Crystal  Space group  Functional  Average distance from Sn to its 9 nearest neighbors [angstrom]
Ir7NiSn4  C2/m  r2SCAN  2.740